First-principles data

| Formula | Symmetry | Case | Functional | Result |
|---|---|---|---|---|
| HfZrMoTiO<sub>8</sub> | P222 | +1.6% [010] uniaxial strain | PBEsol | largest local spin magnetic moment μ<sub>spin</sub> 1.099 μ_B; energy difference ΔE with respect to the unstrained lattice 2.373 meV atom⁻¹; uniaxial tensile stress (negative in compression) 4.422 GPa |
| GdZnAsO | P4/nmm | - | LDA+U+SOC | largest local spin magnetic moment μ<sub>spin</sub> 6.815 μ_B; max. abs. orbital moment on a single atom 0.015 μ_B |